EV93 predicts that a 2D slab of Bi1 In2 Sb1 Te6 (Pm) (2 layers) (remark: doubtful) has an ionization potential of 4.27 eV. PET-MAD-S 1.6 (machine-learned potential) gives V_Sn^0 in Mg5 Sn2 (C2/c) (28-atom cell, Mg-rich) a formation enthalpy of 1.01 eV. TM gives Te_I in I2 O1 Sr2 (Ibam) (1 in 12) (remark: doubtful: it includes the strain energy of another functional's geometry) a substitutional energy of 2.25 eV. SCAN gives C7 Si5 Ti2 (R3m) a calculated widest DOS gap near the Fermi level E_F of 1.240 eV and a calculated HOMO-LUMO energy gap ΔE_HL of 1.240 eV. HSE06+D3 predicts that a sheet of RhBr3 (C2/m) (4 layers) has a calculated energy gap of 2.69 eV. r²SCAN+D3(BJ)-ATM predicts that Zn2SnSiN4 (Pmn21) has an electron band mass of 0.22 m0. GGA-PBEsol gives Co1 Nb6 Rh1 (Pm-3) an atomic volume of 16.2 Å^3/atom. r²SCAN gives Ni1 Pt1 (P3m1) a calculated energy gap of 0.00 eV. As measured, Pt0.5Ni0.5 (alloy, disordered fcc, Fm-3m) has a band gap of 0 eV (a metal, no gap). GGA-PBEsol predicts that Cu_Al^0 in Al1 Cu1 Ga1 (P4/nmm) (24-atom cell) has a density of states within about 0.4 eV of the Fermi energy of 0.309 states/eV per atom. vdW-DF-cx predicts that V_Ta^0 (site 3 of 3) in Al2 C4 Ta5 W1 (P-3m1) (48-atom cell) has a density of states within about 0.4 eV of the Fermi energy of 0.365 states/eV per atom. DFT-LDA predicts that S8 Sn1 Ta1 W2 (Imm2) has a density of states within about 0.4 eV of the Fermi energy of 0.242 states/eV per atom. HSE gives Cu substituting for Mg in BaMgF4 (Cmcm) (1 in 4) a unit cell dimension a of 4.271 Å, a unit cell dimension b of 14.43 Å, a unit cell dimension c of 5.688 Å, an average distance from the dopant site to its 6 nearest neighbors of 2.035 Å and a relative change in mean atomic volume of 0.292 %.